{"compound": "VGeSi", "space_group": "No. 107", "method": "GGA-PBEsol", "enthalpy of formation [eV per atom]": -0.35}